First-principles data

At the DFT (r2SCAN) level, TmHg in Pm-3m shows an incompressibility of 80 GPa. At the DFT (r2SCAN) level, ZrTiPd in P4/nmm shows an incompressibility of 138 GPa. At the DFT (r2SCAN) level, In₂AsS in P4/mmm shows an incompressibility of 72 GPa. At the DFT (r2SCAN) level, NiGe₂ (nickel digermanide) in Cmce shows an incompressibility of 124 GPa. According to DFT (r2SCAN), Ta₆O in C2/m has an incompressibility of 231 GPa. According to DFT (PBEsol), Ni3In in Pm-3m has an incompressibility of 179 GPa. At the r2SCAN+rVV10 level, K₂HgGeTe₄ in I-42m shows an incompressibility of 22 GPa. According to DFT (r2SCAN), GdTaGe in P4/nmm has an incompressibility of 108 GPa. At the DFT (r2SCAN) level, La₃AsS₆ in Cmc2₁ shows an incompressibility of 46 GPa. At the DFT (r2SCAN) level, MoNi₂Ir in Pnma shows an incompressibility of 286 GPa. At the DFT (r2SCAN) level, Ba₂CdB₆O₁₂ in R-3 shows an incompressibility of 63 GPa. At the r2SCAN+rVV10 level, Ba5Co5O14 in P-3m1 shows an incompressibility of 121 GPa.